Computed values

transition-state theory on HSE06-D3(BJ)//r²SCAN+rVV10 run on OH-terminated α-cristobalite SiO2(101) with 4.9 OH nm⁻² as single silanols, reaction O-SiH2(NEt2)* + N2H4 → O-SiH2(NHNH2)* + HNEt2 (co-reactant's ligand exchange; following O-H* + SiH2(NEt2)2 → O-SiH2(NEt2)* + HNEt2; the grafted Si is bonded to one O of the surface), periodic cell with a 1.63 nm² cross section (remark: r2SCAN+rVV10 missed its lab check on barriers; a higher saddle may lie on the way; the products lie above the transition state) finished: base-10 logarithm of the forward reaction rate (s⁻¹ per vacant site) for the gaseous reactant at 1 Torr and 100 °C = -0.2, base-10 logarithm of the forward reaction rate (s⁻¹ per vacant site) for the gaseous reactant at 1 Torr and 200 °C = -0.3, base-10 logarithm of the forward reaction rate (s⁻¹ per vacant site) for the gaseous reactant at 1 Torr and 300 °C = -0.3, base-10 logarithm of the forward reaction rate (s⁻¹ per vacant site) for the gaseous reactant at 1 Torr and 400 °C = -0.2, log10(k/s⁻¹) from the adsorbed state at 100 °C = 0.8, log10(k/s⁻¹) from the adsorbed state at 200 °C = 3.0